Computed values

When Mo incorporated on the Ga sublattice (Mo_Ga) in monoclinic Ga2O3 (charge +3, on the Ga site with 4 O at 1.84 to 1.87 Å) is calculated with DFT (r2SCAN), the Bader charge of Ga (mean over 2 atoms 3.4 Å from the defect's centre) is 1.99 e, the Bader charge of Ga (one atom 3.5 Å from the defect's centre) is 2.00 e and the Bader charge of Ga (one atom 3.6 Å from the defect's centre) is 1.99 e.
We ran DFT (r2SCAN) on Sn on Ga's site next to a vacancy of N in wurtzite GaN (P63mc) (charge 0) (remark: the vacancy's electrons may be shared out unevenly) and found that its Bader charge of Ga (one atom 3.1 Å from the defect's centre) is 1.60 e, its Bader charge of N (one atom 3.2 Å from the defect's centre) is -1.59 e, its Bader charge of Ga (mean over 2 atoms 3.4 Å from the defect's centre) is 1.61 e, its Bader charge of N (one atom 3.5 Å from the defect's centre) is -1.61 e, its Bader charge of N (one atom 3.6 Å from the defect's centre) is -1.59 e and its Bader charge of N (one atom 3.7 Å from the defect's centre) is -1.59 e.
We ran DFT (r2SCAN) on a Si–vacancy defect pair (Si_Ga–V_As) in ZB GaAs (charge 0, atom: Ga with 3 As at 2.51 to 2.66 Å and 1 Ga at 2.77 Å, 2.0 Å from the defect) (remark: the vacancy's electrons may be shared out unevenly) and found that its Bader charge of Ga (ground state) is 0.48 e and its change in the Bader charge of Ga (from the perfect crystal) is -0.19 e.
When a surface Ga atom (bonded to 4 O; 4.7 Å below the adsorbate-free surface's top heavy atom) beside intact adsorbed TaCl5 on non-crystalline InGaZnO4 carrying 6.9 OH per nm² of surface (coverage 0.86 per nm²) is calculated with r2SCAN on r2SCAN+rVV10 geometries (remark: one small patch, and a learned potential made the glass; the surface is metastable, as it has a lower form; at best metastable, as a reacted form is lower; a bond of the surface opens), the Bader charge of Ga (ground state) is 1.91 e and the Bader charge of Ga (with the core hole, counting its charge) is 2.29 e.